Calculated properties

[r2SCAN] Heusler VRu2Si: a = 5.897 Å
[AFQMC, under hydrostatic pressure] zinc-blende AlAs, on the r2SCAN structure (remark: in a supercell of 8 atoms, carried to the infinite crystal by the RPA): bulk elastic modulus = 79 GPa; vs experiment: bulk modulus 77.2 GPa
[r2SCAN+rVV10] monticellite (MgCaSiO4) (space group Pnma): formation energy per atom = -3.3 eV atom⁻¹; vs experiment: formation enthalpy -2251.3 kJ/mol, or -3.3333 eV/atom (monticellite, 298 K)
[r2SCAN+rVV10, harmonic] bismuthinite (Bi2S3) (space group Pnma): highest Γ phonon frequency (with NAC) = 305 cm-1